Simulation summary

| Crystal | Space group | Case | Method | Remark | E − E(P-6m2 ordering) [meV per atom] |
|---|---|---|---|---|---|
| GeHfO$_4$ | P-3m1, no. 164 | P3m1 atomic arrangement with 25% mixed pairs | PBE | doubtful: it includes the strain energy of another functional's geometry | 92.43 |